DFT results

1. PdRuNb6 [Pm-3, no. 200]: RPBE (remark: −1.72 eV and −1.74 eV on other faces) DFT-RPBE OH adsorption energy -1.49 eV
2. Zn9Pt2Ba [I4_1/amd, no. 141], (110) surface plane: RPBE DFT-RPBE OH adsorption energy -0.76 eV, ΔE_Cl (RPBE) -1.63 eV, RPBE-calculated ΔE_ads(Cl) − ΔE_ads(OH) -0.869 eV
3. Co2HoSi2 [I4/mmm, no. 139], (001) surface plane: RPBE DFT-RPBE OH adsorption energy -1.45 eV, ΔE_Cl (RPBE) -2.24 eV, RPBE-calculated ΔE_ads(Cl) − ΔE_ads(OH) -0.793 eV
4. InMg2N [P6_3/mmc, no. 194], (0001) surface plane: RPBE DFT-RPBE OH adsorption energy -2.01 eV, ΔE_Cl (RPBE) -2.65 eV, RPBE-calculated ΔE_ads(Cl) − ΔE_ads(OH) -0.645 eV
5. hexagonal NbB2, (10-11) surface plane: RPBE DFT-RPBE OH adsorption energy -0.35 eV, DFT-RPBE OOH adsorption energy 3.06 eV, RPBE adsorption energy difference (OH minus OOH) -3.404 eV
6. Pd2B [Pnnm, no. 58], (110) surface plane: RPBE DFT-RPBE OH adsorption energy -0.41 eV
7. BiAu2Pd3 [P4/mmm, no. 123], (113) surface plane: RPBE DFT-RPBE OH adsorption energy 0.97 eV
8. InPt2Ba2 [C2/c, no. 15], (11-1) surface plane: RPBE (remark: relaxed again to a volume 8% larger than its try's) DFT-RPBE OH adsorption energy -1.66 eV, DFT-RPBE OOH adsorption energy 1.36 eV, RPBE adsorption energy difference (OH minus OOH) -3.02 eV
9. Ga2Mn [P-1, no. 2], (1-11) surface plane, slab: large: RPBE DFT-RPBE OH adsorption energy -0.18 eV, DFT-RPBE OOH adsorption energy 3.19 eV, RPBE adsorption energy difference (OH minus OOH) -3.375 eV
10. Al3Zr2 [Fdd2, no. 43]: RPBE (remark: −2.13 eV and −1.61 eV on other faces) DFT-RPBE OH adsorption energy -2.003 eV
11. Ga9Co4Ti11 [Cmmm, no. 65], (120) surface plane: RPBE DFT-RPBE OH adsorption energy -2.178 eV
12. Zr7N8 [P-1, no. 2]: RPBE DFT-RPBE OH adsorption energy -1.18 eV, DFT-RPBE OOH adsorption energy 2.10 eV, RPBE adsorption energy difference (OH minus OOH) -3.28 eV